DFT results

| Crystal | Space group | Method | Remark | Formation energy per atom [eV per atom] |
|---|---|---|---|---|
| Ti2Ni2GeSi | Pmn21, no. 31 | PET-OMat-S (machine-learned potential) | - | -0.74 |
| ZrGeO4 | I41/a | BLYP | doubtful: it includes the strain energy of another functional's geometry | -2.56 |